Computed values

Formula & Space group & Case & Functional & Remark & Result \\
\hline
Co-for-Mo substitution at the CSL interface of tetragonal MoSi$_{2}$(110) and TiN(111) (Ti-terminated) & - & solute coverage 1 atom per 0.71 nm², 4:9 coincidence cell, 0.1° rotation, TiN strained 0.9% and 0.6% & RPBE & not checked against measurements; an idealized interface, with no sites tried inside the TiN & E$_{seg}$,min (from a substitutional site in bulk MoSi$_{2}$, negative if bound) -1.78 eV \\
amorphous In-Ga-Zn oxide (In:Ga:Zn = 3:2:1) & - & O atom (bonded to 1 In and 2 Ga at 1.84 to 2.21 Å), defect-free, quenched sample 6 & r²SCAN with semicore states & such values missed their lab check; a learned potential made the glass & NQCC C_Q for ¹⁷O -5.14 MHz \\
HI(ads) → H(ads) + I(ads) over Ir(111) at 2.9 nm⁻² PF$_{3}$ precoverage & - & 1.03 nm² of surface per periodic cell & RPBE//rev-vdW-DF2 & not checked against measurements & ΔE$_{rxn}$ (species adsorbed separately) -1.44 eV \\
gas-phase silylation reaction PtCl2(CO)2 + SiHCl3 → Pt(SiCl3)Cl(CO)2 + HCl & - & - & ωB97X-D3(BJ) & - & change in entropy from reactants to products at 298 K and 1 bar -21.7 J/(mol K); ZPE correction to ΔH$_{rxn}$ -6.9 kJ mol⁻¹ \\
interstitially incorporated O$_{2}$ molecule in amorphous gallium-zinc oxide (Ga:Zn molar ratio of 1:1) & - & - & DFT (r2SCAN) & a learned potential made the glass; not checked against measurements, and a related check on crystals missed & standard deviation of the (0/-2) charge transition level across sites adjacent to voids 0.11 eV; standard deviation of the (0/-1) charge transition level across sites adjacent to voids 0.23 eV; standard deviation of the (-1/-2) charge transition level across sites adjacent to voids 0.28 eV \\
cubic OsAl & Pm$\bar{3}$m & copper atom occupying an aluminum lattice site (Cu$_{Al}$) & RPBE on r²SCAN geometries & not checked against measurements & Cu impurity formation energy, referenced to bulk Cu and bulk Al 2.02 eV \\
otherwise passivated Si(110):H surface & - & reaction PH2* + H* → PH* + H2(g) (elimination from an adsorbed fragment; the group's H leaves with the other site's H) at two bonded surface atoms (Ge-PH2 and Ge-H), calculated in a cell of 1.25 square nanometers & r²SCAN+rVV10 & its k-points omit Γ, so the gap may be too wide & energy of the slab's highest occupied state with respect to vacuum prior to reaction -5.29 eV; slab LUMO energy relative to vacuum before the reaction step -3.25 eV \\
B on Si's site near the interface of pseudomorphic Si0.75Ge0.25 on Si(001) & - & 2.1 Å into the Si0.75Ge0.25 from interface 1, at a site bonded to 4 Si & HISS & one site in one model; shallow levels aren't counted & stable charge state for E$_{F}$ from E$_{V}$ to E$_{C}$ in Si$_{0.75}$Ge$_{0.25}$ -1 e \\